Computed values

## FeBiSc2O6 (R3), +1.5% biaxial strain in the (11-20) plane
DFT-PBEsol results
maximum spin magnetic moment on a single atom: 3.931 μ_B
E_strain: 3.217 meV per atom
⟨σ∥⟩ (tension positive): 3.035 GPa

## GaScSi2O7 (C2), on the lattice of ScInSi2O7
DFT (LDA) results
electron effective mass: 0.57 mₑ

## Mn2Cd3Te5 (R-3m), spins alternating (10-10) planes
DFT-PBE results
remark: doubtful: it includes the strain energy of another functional's geometry
energy referenced to the solution from a ferromagnetic initial guess: -31.17 meV per Mn atom

## NiCu2Ag (F-43m), on the lattice of AgCu2Al
revPBE results
net magnetization: 0.00 Bohr magnetons per atom